Calculated properties

Ag5Sn (C2, no. 5) by r²SCAN → colour CIELAB (L*) 89, colour CIELAB (a*) 1, colour CIELAB (b*) 1, colour CIELAB (C*) 2
Ba2Pt4GaSb3 (P-4m2, no. 115) by r²SCAN → colour CIELAB (L*) 76, colour CIELAB (a*) -2, colour CIELAB (b*) 13, colour CIELAB (C*) 13
SrPt2Al2 (P4/nmm, no. 129) by r²SCAN → colour CIELAB (L*) 85, colour CIELAB (a*) -2, colour CIELAB (b*) 8, colour CIELAB (C*) 8
TiVGeC (P-3m1) by r²SCAN → colour CIELAB (L*) 74, colour CIELAB (a*) 3, colour CIELAB (b*) 0.00, colour CIELAB (C*) 3